Simulation summary

With r²SCAN, we obtain for Ga₂AlCo₃Mn₃Ta₃ (Imm2, No. 44) (remark: doubtful: the gap is so narrow that the bands may be inverted) an average electron effective mass of 1.27 mₑ.
Calculations on CsAgSnCl6 (P312) with PBEsol yield an average electron effective mass of 1.09 mₑ.